First-principles data

Within r2SCAN molecular dynamics, the recoil ejection of H from the surface of clean Si(100)-p(2×2) buckled-dimer surface after addition of 5.1 HBr per nm² (3.932 eV primary knock-on atom H, 1.07 Å deeper than the outermost atom, 1 H–Si bond to the slab, directed along the normal toward vacuum, 1.18 nm² cell, 0 K, one simulation) is found to have a local magnetic moment in the atomic spheres of the H at 2.04 fs of 0.00 Bohr magnetons, a local magnetic moment in the atomic spheres of the H at 4.53 fs of 0.00 Bohr magnetons, a local magnetic moment in the atomic spheres of the H at 8.01 fs of 0.29 Bohr magnetons, a local magnetic moment in the atomic spheres of the H at 14.46 fs of 0.34 Bohr magnetons, a local magnetic moment in the atomic spheres of the H at 54.9 fs of 0.33 Bohr magnetons and a local magnetic moment in the atomic spheres of the H at 72.96 fs of 0.34 Bohr magnetons.